DFT results

When neutral Si–N hydrolysis of Si(NH2)F2-NH2 (Si3N4 cluster model) in water (model with 3 extra explicit waters, reacting associatively in pure water) is calculated with ωB97M-V/C-PCM//B3LYP-D4 (remark: this method missed its lab check; in ωB97M-V/SMD it lies below a neighboring minimum, so is no barrier from that side), the Gibbs energy of the first transition state relative to the separated reactants (Si-O forms, 25 °C) is 36.4 kJ/mol, the Gibbs energy of the second transition state relative to the separated reactants (H transfer, 25 °C) is 41.2 kJ/mol and the Gibbs energy of the third transition state relative to the separated reactants (2 H transfers, 25 °C) is 41.0 kJ/mol.
We ran ωB97M-V/C-PCM//B3LYP-D4 on Si–Si bond rupture in aqueous medium with F⁻ as the etching species (silicon represented by the cluster SiH2F–SiH3) (with 3 extra explicit water molecules and 1 M etchant, via an associative route) (remark: this method missed its lab check; no saddle was found, so a constrained structure stands in for it) and found that its Gibbs energy of the first transition state relative to the separated reactants (Si-F forms, 25 °C) is 35.4 kJ/mol and its Gibbs energy of the third transition state relative to the separated reactants (Si-O forms, 25 °C) is 58.1 kJ/mol.